When gaseous RhCl(NH2)⁺ (triplet, cation of: amidochlororhodium) is calculated with B2GP-PLYP-D3(BJ)//ωB97X-D3(BJ), the quintet-state electronic energy with respect to the triplet state is 0.39 eV.
When gaseous ReF3 (name: rhenium trifluoride) is calculated with PBE0-D3(BJ)//ωB97X-D3(BJ), the quintet-state electronic energy with respect to the triplet state is 0.11 eV.
We ran PBE0-D3(BJ)//ωB97X-D3(BJ) on gaseous Co(acac)2⁻ (triplet, anion of: bis(acetylacetonato)cobalt) (remark: a ground state's spin is unsure) and found that its quintet-state electronic energy with respect to the triplet state is 0.08 eV.
We ran PBE0-D3(BJ)//ωB97X-D3(BJ) on gaseous TaBr (name: tantalum monobromide) (remark: a ground state's spin is unsure) and found that its quintet-state electronic energy with respect to the triplet state is -0.19 eV.